First-principles data

Within rVV10, PdS2Br6 (P-1) (remark: doubtful) is found to have a hole effective mass mh* harmonically averaged over directions of 1.403 m₀.

Fe2Co2Al3Si (P4/mmm) (under uniaxial strain of +1% in the [001] direction) was studied in r²SCAN, where its computed energy gap equals 0.00 eV.

Sr2TaNbN2O4 (P4cc) was studied in r²SCAN (remark: doubtful), where its hole effective mass mh* harmonically averaged over directions equals 0.532 m₀.

Within r²SCAN, SnZrO3 (Amm2) (remark: without LO-TO splitting) is found to have a highest phonon wavenumber at q = 0 (without LO–TO splitting) of 580 cm^-1.

Within PBEsol+U, Y2MnZrS6 (R3) (parallel spins) is found to have a maximum atom-resolved spin moment of 4.477 μB.

CH8N4O4Te (P-1) (-2% biaxial strain in the (100) plane) was studied in rVV10, where its computed minimum direct band gap equals 2.503 eV.

KTlZn2P2 (P-3m1) was studied in r²SCAN, where its volume per atom equals 23.8 Å³/atom.

RuIr8 (I4/mmm) was studied in MACE-MPA-0 (machine-learned potential), where its bulk modulus B equals 434 GPa.

Ti2PSe2 (R-3m) was studied in HLE17, where its N(E) within ~0.2 eV of EF equals 0.472 states/eV per atom.

Cd5S4Se (I4/m) (under uniaxial strain of +1% in the [001] direction) was studied in HSE06, where its computed minimum direct band gap equals 1.292 eV and its median photon energy hν for optical transitions equals 5.345 eV.

MgZn2O3 (P-3m1) (+1.6% biaxial strain in the (0001) plane) was studied in HSE06, where its unit-cell edge length a equals 3.059 Å, its unit-cell edge length c equals 14.60 Å, its ρ_calc equals 5.700 g cm⁻³, its mean nearest-neighbour (NN) spacing equals 2.139 Å, its minimum first-shell coordination distance d_min of Zn equals 2.151 Å and its largest Zn–ligand distance in the first coordination shell equals 2.159 Å.

Within PET-OMat-S (machine-learned potential), BaNiS3 (P63/mmc) is found to have a formation energy from the elements of -0.91 eV per atom.

Within r²SCAN, MnFe2Ge3 (Cmmm) is found to have a net magnetic moment μ of 1.06 μB per atom.

Within PET-OMat-S (machine-learned potential), HfZr2C2 (P3m1) is found to have a softest optical mode frequency at q = 0 (negative if unstable) of -30.47 cm^-1.

Sn3SeTe2 (I4/mmm) (uniaxial ε_[001] = +1.5%, ε⊥ = 0) was studied in MS-B86bl, where its strain energy per atom equals 2.491 meV/atom and its uniaxial tensile stress (negative in compression) equals 1.704 GPa.

Zr2C (P-3m1) (on the lattice of Ti2C) was studied in OFR2, where its N(E) within ~0.2 eV of EF equals 0.693 states/eV per atom and its average electron speed at the Fermi level equals 3.812 10⁵ m/s.

TiAl3-type Pd3In (I4/mmm) was studied in TASK, where its N(E) within ~0.2 eV of EF equals 0.344 states/eV per atom and its average electron speed at the Fermi level equals 7.578 10⁵ m/s.

Within OFR2, V5Fe (Cmmm) is found to have a N(E) within ~0.2 eV of EF of 1.029 states/eV per atom.

Within SevenNet-l3i5 (machine-learned potential), Zr2Cr2CN3 (Imm2) is found to have a volume per atom of 10.8 Å³/atom.

CoCu2O3 (Cmmm) was studied in BLYP (remark: not the ground state), where its N(E) within ~0.2 eV of EF equals 0.612 states/eV per atom, its spin polarization P close to the Fermi level equals -16.19 % and its maximum atom-resolved spin moment equals 2.491 μB.

Within HSE06, In6AlSb3As4 (R3m) (remark: doubtful: it includes the strain energy of another functional's geometry) is found to have a formation energy from the elements of -0.06 eV per atom.

Within HSE06, Pb3BeSSe3 (Cm) is found to have a formation energy from the elements of -0.56 eV per atom.

Within WC, MnFe2Al3 (Cmmm) (pressurized to 6 GPa) is found to have a volume per atom of 11.6 Å³/atom.

Rb2PbGe2Te4 (C2/m) was studied in r²SCAN, where its formation energy from the elements equals -0.58 eV per atom.